Simulation summary

| Compound | Space group | Case | Method | Remark | Result |
|---|---|---|---|---|---|
| Si | - | Ti interstitial (Ti$_\text{i}$), charge +1, spin 3/2, about Td symmetry, nucleus: Si with 4 Si at 2.36 Å, 6.1 Å from the atom with the most spin, mean of 24 alike | DD-PBE0 on HSE06 geometries | - | net spin on the atom (in its Voronoi cell) 0.008 electrons |
| m-HfO$_{2}$ | - | B interstitial (B$_\text{i}$), charge -2, spin 1/2, about C1 symmetry, nucleus: Hf with 7 O at 2.02 to 2.40 Å and 1 B at 2.66 Å, 2.66 Å from the atom with the most spin | DD-PBE0 on HSE06 geometries | this charge is never the stable one | net spin on the atom (in its Voronoi cell) 0.032 electrons |
| 4H-CSi | - | F–O complex (F$_\text{C}$–O$_\text{i}$), 4H polytype, charge 0, spin 1/2, on the quasi-cubic site of C, about Cs symmetry, nucleus: Si with 1 F at 1.77 Å and 3 C at 1.84 to 1.85 Å, with the most spin, mean of 2 alike | r2SCAN on HSE06 geometries | probably depends on the cell's size | net spin on the atom (in its Voronoi cell) 0.149 electrons |
| β-Si3N4 | P63/m | Au on Si's site, charge -2, spin 1/2, about C1 symmetry, nucleus: Au with 4 N at 2.04 to 2.16 Å, part of the defect and with the most spin | HSE06 | - | net spin on the atom (in its Voronoi cell) 0.481 electrons; net p spin on the atom (in its PAW sphere) 0.040 electrons; net d spin on the atom (in its PAW sphere) 0.396 electrons |
| alpha-quartz O$_{2}$Si | P3$_{2}$21, trigonal | Sn–O complex (Sn$_\text{Si}$–O$_\text{i}$), charge +2, spin 1, about C1 symmetry, nucleus: Si with 4 O at 1.56 to 1.92 Å, 2.77 Å from the atom with the most spin | DD-PBE0 on HSE06 geometries | - | net spin on the atom (in its Voronoi cell) 0.018 electrons |